Calculated properties

At the r2SCAN meta-GGA level, CaCu2F8 in I422, tetragonal shows a magnetic moment of 0.00 μB/atom.
According to HSE06 hybrid DFT, LiCrO2 in Fd-3m, cubic has a magnetic moment of 0.00 μB/atom.
At the DFT (PBE) level, CsBi2CuSe4 in Cmc2_1, orthorhombic shows a magnetic moment of 0.00 μB/atom.
At the DFT (PBE) level, La4Rh7B4 in Cm, monoclinic shows a magnetic moment of 0.00 μB/atom.
At the DFT (PBE) level, NiCrF6 in R-3, rhombohedral shows a magnetic moment of 0.00 μB/atom.
At the HSE06 hybrid DFT level, LiAlS2 in P4_12_12, tetragonal shows a magnetic moment of 0.00 μB/atom.
At the DFT (PBE) level, GaPO4 in C2/m, monoclinic shows a magnetic moment of 0.00 μB/atom.
At the r²SCAN+U level, NaNi2SbO6 in C2/m, monoclinic shows a magnetic moment of 0.00 μB/atom.
At the r²SCAN+rVV10 level, K3AsS4 in Pnma, orthorhombic shows a magnetic moment of 0.00 μB/atom.
According to DFT (PBE), NaBrF2 in R-3m, rhombohedral has a magnetic moment of 0.00 μB/atom.
At the r²SCAN+U level, MnVReO7 in R3, rhombohedral shows a magnetic moment of 0.00 μB/atom.
At the r²SCAN+U level, NaFe5O8 in P4_332, cubic (remark: the magnetic order is undecided) shows a magnetic moment of 0.36 μB/atom.